Simulation summary

At the r2SCAN level, BiSc3Te2 (space group R-3m) shows a surface energy of the lowest termination of the easiest face of 0.52 J/m² and a work function of the lowest termination of the easiest face of 3.88 eV. At the r2SCAN level, UIrAl (space group P-62m) shows a surface energy of the lowest termination of the easiest face of 1.58 J/m². At the r2SCAN level, Y2MgRh2 (space group Immm) shows a surface energy of the lowest termination of the easiest face of 0.94 J/m² and a work function of the lowest termination of the easiest face of 3.40 eV. According to r2SCAN, Sc2ZrOs2Cd (space group P4/mmm) has a surface energy of the lowest termination of the easiest face of 0.96 J/m² and a work function of the lowest termination of the easiest face of 3.07 eV. According to r2SCAN, Sc3MgCo2 (space group P4/mmm) has a surface energy of the lowest termination of the easiest face of 0.92 J/m² and a work function of the lowest termination of the easiest face of 3.34 eV. At the r2SCAN level, Nb3Al2N (space group P4132) shows a surface energy of the lowest termination of the easiest face of 2.18 J/m² and a work function of the lowest termination of the easiest face of 4.37 eV. At the r2SCAN level, GdNiSb2 (space group P4/nmm) shows a surface energy of the lowest termination of the easiest face of 0.76 J/m². According to r²SCAN+rVV10, Zr5Te4 (space group I4/m) has a surface energy of the lowest termination of the easiest face of 0.68 J/m² and a work function of the lowest termination of the easiest face of 3.62 eV. At the r2SCAN level, ZrNiBC (space group P4/nmm) shows a surface energy of the lowest termination of the easiest face of 1.90 J/m² and a work function of the lowest termination of the easiest face of 4.13 eV.